## cubic Y2O3 (space group Ia-3), Ca on Y's site, charge 0, spin 1/2, on the Y site with 6 O at a mean 2.28 Å, about C1 symmetry
r²SCAN on HSE06 geometries results
remark: a lower, rearranged state exists
net spin on all the Ca atoms: 0.00 electrons
net spin on all the O atoms: 1.03 electrons
net spin on all the Y atoms: -0.03 electrons

## wurtzite GaN, Ca-Cd pair (Ca_Ga–Cd_Ga), charge -1, spin 1/2, about Cs symmetry
hybrid DFT (HSE06) results
net spin on all the Ca atoms: 0.04 electrons
net spin on all the Cd atoms: 0.02 electrons
net spin on all the Ga atoms: -0.01 electrons
net spin on all the N atoms: 0.96 electrons

## monoclinic ZrO2, Ca-F pair (Ca_Zr–F_O), charge 0, spin 1/2, on the O site with 3 Zr at a mean 2.09 Å, about C1 symmetry
r²SCAN on HSE06 geometries results
remark: this charge is never the stable one
net spin on all the Ca atoms: 0.01 electrons
net spin on all the F atoms: 0.00 electrons
net spin on all the O atoms: 1.01 electrons
net spin on all the Zr atoms: -0.03 electrons

## monoclinic Ga2O3, Ca-Li pair (Ca_Ga–Li_Ga), charge 0, spin 1/2, on the Ga site with 4 O at a mean 1.84 Å and the Ga site with 6 O at a mean 2.00 Å, about C1 symmetry
hybrid DFT (HSE06) results
net spin on all the Ca atoms: 0.00 electrons
net spin on all the Ga atoms: 0.00 electrons
net spin on all the Li atoms: 0.00 electrons
net spin on all the O atoms: 1.00 electrons